DFT results

Crystal & Symmetry & Case & Theory & Remark & Isotropic ²⁹Si hyperfine coupling a [MHz] & Axial ²⁹Si hyperfine coupling b (A∥ = a + 2b) [MHz] \\
\hline
diamond cubic Si & Fd-3m & B on Si's site next to interstitial Si, charge 0, spin 1/2, about Cs symmetry, nucleus: Si with 1 B at 2.02 Å and 3 Si at 2.35 to 2.38 Å, 2.02 Å from the atom with the most spin & r2SCAN on HSE06 geometries & this charge is never the stable one; the isotropic part lacks core polarization & -18.5 & -0.66 \\